Simulation summary

With LAK, we obtain for A15 Fe a net magnetic moment μ of 2.71 Bohr magnetons per atom. In the lab, Fe (phase not stated) shows a saturation moment per atom of 2.2 μB (300 K, bulk value).